α-cristobalite SiO2(101) with 4.9 single silanols per nm², band of the bend of OH bonded to Si (mixed with the Si-O stretch of OH bonded to Si; motion of the slab's own bonds; 5 modes per cell) at the reacting site after the step Hf-O-H* + ZrCl4 → Hf-O-ZrCl3* + HCl (earlier: HfCl4 binds at O-H and loses Cl as HCl, then H2O replaces the grafted group's Cl with OH, releasing HCl (three times)), 1.6 nm² cell by r2SCAN+rVV10 (remark: such values missed their lab check in r2SCAN+rVV10; the product may have lower forms) -> harmonic vibrational frequency (intensity-weighted average) 907 cm-1